crystal & space group & functional & result & observed \\
\hline
Ba$_{2}$SiAs$_{3}$ & No. 64 & r²SCAN+rVV10 & main component V$_{zz}$ of the EFG tensor at Si -3.48 ×10²¹ V/m²; Si quadrupolar asymmetry parameter η$_{Q}$ 0.91 & - \\
Li$_{2}$Ba$_{2}$SbAs & No. 187 & r²SCAN+rVV10 shifted to the HSE06 gap & ordinary refractive index at 589 nm 3.93; n (E ∥ c, λ = 589 nm) 3.64 & - \\
CoIr$_{2}$ & No. 63 & r²SCAN & compression modulus 299 GPa & - \\
yttrium(III) telluride (Y$_{2}$Te$_{3}$) & No. 166 & HSE06 & calculated minimum direct band gap 2.28 eV; calculated E$_{g}$^SOC 1.27 eV; calculated direct band gap with SOC 2.10 eV & - \\
TiPd$_{8}$Sb$_{2}$ & No. 71 & r²SCAN & color coordinate L* 82; CIELAB a* 0.00; CIELAB b* 2; metric chroma C*$_{ab}$ 2 & - \\
PdCu$_{9}$Au$_{2}$ & No. 123 & r²SCAN & interband imaginary permittivity ε″ at 3 eV 8.1; interband imaginary permittivity ε″ at 5 eV 5.3 & - \\
MgAgAuGa & No. 216 & r²SCAN & unscreened Drude plasma energy 7.54 eV; lowest plasmon energy 11.65 eV; localized surface plasmon resonance quality factor −ε$_{1}$/ε$_{2}$ at 633 nm 0.09; opaque-surface solar absorptance α$_{sol}$ 29 %; daylight transmittance of a 10 nm film 15 %; mean imaginary part of the interband dielectric function from 800 to 2500 nm 19 & - \\
Rb3SbO4 & I-42m & r²SCAN+rVV10 shifted to the HSE06 gap & refractive index extrapolated to infinite wavelength 1.60; ε$_{inf}$ 2.57; real refractive index (589 nm) 1.63; long-wavelength Δn 0.001; refractive-index anisotropy at 589 nm 0.002; V$_{d}$ 34 & - \\
La4As3 & I-43d & r²SCAN+rVV10 & interband imaginary permittivity ε″ at 0.5 eV 39; interband imaginary permittivity ε″ at 0.75 eV 19; interband imaginary permittivity ε″ at 1 eV 19; interband imaginary permittivity ε″ at 1.25 eV 17; interband imaginary permittivity ε″ at 1.5 eV 13; interband imaginary permittivity ε″ at 2 eV 7.0 & - \\
PtF6 & Pnma & r²SCAN+rVV10 & mean net atomic charge of Pt from Bader analysis 2.52 e; mean net atomic charge of F from Bader analysis -0.42 e & - \\
CaMg3Zn4 & Pmma & r²SCAN & formation enthalpy -0.11 eV atom⁻¹ & - \\
Al4SiO8 & C2/m & GW (G₀W₀@r²SCAN) & calculated E$_{g}$ 8.17 eV & Al4SiO8 (mullite, Pbam): band gap = 7.7 eV (single crystal, 2:1-mullite) \\